Calculated properties

A neutral native O interstitial in V₆WO₁₂ (R3̄) (simulation box of 38 atoms) was studied in r2SCAN+D3(BJ)-ATM, where its density of electronic states g(E) within roughly 0.4 eV on either side of the Fermi level equals 0.280 states/eV per atom, its DOS spin polarization near EF equals 98.73 %, its net spin magnetization integrated over the cell equals 22 Bohr magnetons and its maximum local spin moment equals 1.590 Bohr magnetons.
The (100) surface of Ni8Cu3 (C2/m) (7.5 Å film) was studied in PBEsol, where its calculated VBM–CBM gap equals 0.0 eV.
Br replacing F (site 1 of 5) in NaHf₂VF₁₁ (C2/m) (substitution level 1/22) was studied in r2SCAN, where its net spin magnetization integrated over the cell equals 6 Bohr magnetons and its maximum local spin moment equals 2.429 Bohr magnetons.
Within r2SCAN, a neutral Si monovacancy (site 1 of 3) in Pt₉NiSi₅ (I4̄m2) (simulation box of 30 atoms) is found to have a density of electronic states g(E) within roughly 0.4 eV on either side of the Fermi level of 0.293 states/eV per atom.
Within HSE06, a neutral In monovacancy in Au₉CuIn₂ (P4/mmm) (vs. pure elements, 24 atoms/cell) (remark: doubtful: it includes the strain energy of another functional's geometry) is found to have an E_form of 0.8 eV.
Within HISS, a 2D form of CaMnCl₆ is found to have a conduction band minimum below the vacuum level of 6.1 eV.
Within LDA, a thin film exposing the (100) face of Ba₂Cu₂O₃ (~13 Å thick, indexed on the ordered crystal's axes, outermost Ba replaced by Pb) is found to have a conduction band minimum below the vacuum level of 3.6 eV.
Within PBEsol, Hf2Zr2PtAu3 (I4mm) is found to have a polycrystalline P-wave velocity of 4.092 km s⁻¹, a S-wave velocity of the polycrystalline material of 2.154 km s⁻¹ and a Debye temperature from elastic constants of 269.5 K.
Within PBEsol+D3, N substituting for O (site 2 of 3) in NaGeSbO5 (C2/c) (1 in 20) is found to have a net spin magnetization integrated over the cell of 1 Bohr magnetons and a maximum local spin moment of 0.753 Bohr magnetons.
Within AM05, a neutral Cs monovacancy in Cs₂Mn₃Te₄ (Ibam) (simulation box of 36 atoms) (remark: not the ground state) is found to have a net spin magnetization integrated over the cell of 59 Bohr magnetons and a maximum local spin moment of 4.634 Bohr magnetons.
Within r2SCAN, Pt replacing Ag in AgTaS₃ (Cmcm) (substitution level 1/6) is found to have a cell parameter a of 3.385 angstrom, a cell parameter along the b axis of 14.03 angstrom, a lattice parameter c of 7.755 angstrom, a mean dopant–neighbour distance over the 2 closest atoms of 2.313 angstrom and a lattice volume change on a per-atom basis of -1.143 %.
Within PBEsol, PdNi₂Zn₃ (P4/mmm) is found to have a c33 of 192.5 GPa, a c44 of 112.6 GPa, a νH of 0.327, a polycrystalline P-wave velocity of 5.229 km s⁻¹, a S-wave velocity of the polycrystalline material of 2.652 km s⁻¹ and a Debye temperature from elastic constants of 384.1 K.
Within PBEsol, FeBi₂ (I4/mcm) is found to have a S-wave velocity of the polycrystalline material of 1.496 km s⁻¹ and a Debye temperature from elastic constants of 178.2 K.
Within PBEsol, TaNb₅C₆ (P3̄m1) is found to have a density of electronic states g(E) within roughly 0.4 eV on either side of the Fermi level of 0.346 states/eV per atom.
Hf₃Nb₃SnSi (R3̄) was studied in MACE-MPA-0 (machine-learned potential), where its c44 equals 76.32 GPa, its highest Γ-point phonon frequency of the simulation cell equals 218.2 cm⁻¹, its E_mix (ref. Hf₃Nb₃Si₂ and Hf₃Nb₃Sn₂, both R3̄) equals 28.67 meV atom⁻¹, its νH equals 0.285, its polycrystalline P-wave velocity equals 4.624 km s⁻¹ and its S-wave velocity of the polycrystalline material equals 2.535 km s⁻¹.
CaCuBi(101̄0) (P6̄2m) (12.4 Å thin film) was studied in HISS (remark: doubtful), where its calculated lowest direct band-gap energy E_dir equals 0.203 eV.
Experimentally, WSe2 (P63/mmc) has a band gap of 1.2 eV (n-type). 2H-tungsten diselenide was studied in HSE06+D3(BJ), where its calculated widest band gap in the vicinity of the Fermi level equals 1.464 eV and its calculated ε(lowest unoccupied) − ε(highest occupied) equals 1.464 eV.
Hf₃TiIn (Cmcm) was studied in PBEsol, where its density of electronic states g(E) within roughly 0.2 eV on either side of the Fermi level equals 0.950 states/eV per atom.
A neutral Si monovacancy (next to 2 Mo, 5 Si and 3 Ta) in TaMo₂Si₆ (C222) (simulation box of 36 atoms) was studied in PBEsol, where its density of electronic states g(E) within roughly 0.4 eV on either side of the Fermi level equals 0.366 states/eV per atom.
Within HSE06, Si replacing O (next to 1 Ir) in Ba₂IrO₄ (I4/mmm) (substitution level 1/20) is found to have a substitution energy of 6.2 eV.
Within r2SCAN, neutral antisite Nb on the W sublattice (next to 6 Ge and 4 Si) in Nb₂W₂Ge₃Si₅ (Pmm2) (simulation box of 24 atoms) is found to have a mean radial displacement of the defect's first coordination shell (positive outward) of 0.020 angstrom and a maximum host-atom displacement of 0.029 angstrom.
Within HSE06, AgIn₄AlSe₈ (P4̄2m) is found to have a calculated widest band gap in the vicinity of the Fermi level of 1.341 eV and a calculated ε(lowest unoccupied) − ε(highest occupied) of 1.341 eV.
RbKH₂I₄ (I422) was studied in r2SCAN, where its directionally averaged hole effective mass (harmonic mean) equals 0.839 m₀, its GH equals 5.58 GPa, its E_Hill equals 14.19 GPa, its E_mix (ref. KHI₂ and RbHI₂, both I4/mcm) equals 2.254 meV atom⁻¹, its νH equals 0.271 and its polycrystalline P-wave velocity equals 2.223 km s⁻¹.
MgTi₅(112̄0) (P6̄m2) (7.3 Å thin film) was studied in r2SCAN+rVV10 (remark: doubtful: it includes the strain energy of another functional's geometry), where its surface energy σ equals 1.9 J/m2.